Calculated properties

TaN (P63mc) was studied in GGA-PBEsol, where its average DOS within approximately ±0.2 eV of the Fermi level equals 0.215 states/eV per atom. Ga₂Sb₂Se₃Te₃ (#12) was studied in LDA, where its average DOS within approximately ±0.2 eV of the Fermi level equals 0.263 states/eV per atom. Within WC, SiC (silicon carbide) (#194) is found to have an average DOS within approximately ±0.2 eV of the Fermi level of 0.119 states/eV per atom and a total energy with respect to the Pm structure of -88.07 meV/atom. Within rev-vdW-DF2, NbMoSe₂Te₂ (#187) ((0001) plane strained biaxially by +1%) is found to have an average DOS within approximately ±0.2 eV of the Fermi level of 0.575 states/eV per atom, a strain energy Es of 2.105 meV/atom and a mean in-plane normal stress in the tension-positive convention of 1.594 GPa.